Calculated properties

Calculations on cubic LaMn$_{4}$Sb$_{12}$ [#204] with r²SCAN yield a mean Bader basin volume (La) of 24.6 Å³, a mean Bader basin volume (Mn) of 13.7 Å³ and a mean Bader basin volume (Sb) of 29.9 Å³. Calculations on triclinic C$_{18}$H$_{38}$N$_{4}$O$_{8}$ [#2] with r2SCAN+rVV10 yield a mean electron mass of 5.70 m_e. With r2SCAN+rVV10, we obtain for monoclinic C$_{12}$H$_{13}$NO$_{2}$ [#4] a mean electron mass of 2.20 m_e. Calculations on monoclinic Ni$_{3}$Te$_{2}$Se$_{4}$ [#12] with r²SCAN (remark: metallic, and in good metals electrons carry most of the heat) yield a bulk over shear modulus of 1.76, a longitudinal sound speed of 4.27 km/s, a transverse sound speed of 2.43 km/s, a mean sound speed of 2.70 km/s, a Debye temperature of 298 K and a minimum lattice thermal conductivity of 0.70 W/(m K). Calculations on hexagonal PbS [#186] with r2SCAN+rVV10 yield a field gradient Vzz (Pb) of -4.14 ×10²¹ V/m², a field gradient's asymmetry (Pb) of 0.00, a field gradient Vzz (S) of 1.68 ×10²¹ V/m², a field gradient's asymmetry (S) of 0.00, a quadrupole coupling size (S) of 2.82 MHz and a highest NQR line (S) of 1.41 MHz. With r²SCAN, we obtain for tetragonal Cu$_{3}$GeSe$_{4}$ [#121] a states at the Fermi level of 0.52 per eV per atom. With r2SCAN+rVV10 shifted to the HSE06 gap, we obtain for orthorhombic Cs$_{2}$RbInAs$_{2}$ [#72] a refractive index at long wavelengths of 2.62, an electronic permittivity of 6.88, a refractive index at 589 nm of 3.12, a birefringence at long wavelengths of 0.135, a birefringence at 589 nm of 0.234 and an onset of direct absorption at 1 per μm of 1.53 eV. Calculations on cubic TiCoPtIn [#216] with r²SCAN yield a volume of 15.6 Å³/atom. Calculations on trigonal CsPbYCl$_{6}$ [#149] with r2SCAN+rVV10 shifted to the HSE06 gap yield a refractive index at long wavelengths of 1.72, an electronic permittivity of 2.94, a refractive index at 589 nm of 1.75, a birefringence at long wavelengths of 0.035, a birefringence at 589 nm of 0.040 and a Abbe number of 29. Calculations on Cr2Ni6Ru [C2/m] with r²SCAN yield a states at the Fermi level per eV per atom of its element (Cr 3d) of 0.80, a states at the Fermi level per eV per atom of its element (Ni 3d) of 1.08 and a states at the Fermi level per eV per atom of its element (Ru 4d) of 0.78. With r²SCAN, we obtain for hexagonal InTaSe$_{2}$ [#187] an electrons per atom (filled shells, In 5s) of 1.5, a band centre from the Fermi level (filled shells, In 5s) of -4.32 eV, an electrons per atom (filled shells, In 5p) of 1.4, an electrons per atom (filled shells, Ta 5d) of 4.0, a band centre from the Fermi level (filled shells, Ta 5d) of -2.79 eV and an electrons per atom (filled shells, Se 4p) of 4.4. Calculations on cubic AgSc$_{5}$S$_{8}$ [#216] with r²SCAN yield a r2SCAN gap without the coupling of 1.70 eV. With r²SCAN, we obtain for orthorhombic MgIr$_{3}$ [#44] an elastic constant (C11) of 511 GPa, an elastic constant (C12) of 130 GPa, an elastic constant (C13) of 169 GPa, an elastic constant (C22) of 512 GPa, an elastic constant (C23) of 176 GPa and an elastic constant (C33) of 462 GPa. Calculations on Ca2RuInN [P4/mmm] with r²SCAN yield a permittivity at 633 nm (ε1) of -11 and a permittivity at 633 nm (ε2) of 17. With r²SCAN, we obtain for orthorhombic Rb$_{2}$XeF$_{8}$ [#44] a quadrupole coupling size (Xe) of 13.7 MHz and a highest NQR line (Xe) of 7.43 MHz. Calculations on rhombohedral CaNi$_{2}$Sn [#166] with r²SCAN yield a unscreened plasma energy of free electrons of 5.47 eV, a least unscreened plasma energy over polarisations of 2.94 eV, a lowest plasmon of 6.39 eV, a sunlight absorbed by an opaque piece of 44 %, a daylight through a 10 nm film of 39 % and a width of hyperbolic range of 0.48 eV.